Simulation summary

Q: What does DFT-r2SCAN give for F at the symmetric [1-210] tilt grain boundary with (10-11) boundary plane in hcp Ru (most stable interstitial segregation site, A = 0.66 nm² per solute atom) (remark: this method missed its lab check)?
A: The energy change on moving the solute from a substitutional site in bulk Ru to the segregation site is -0.04 eV.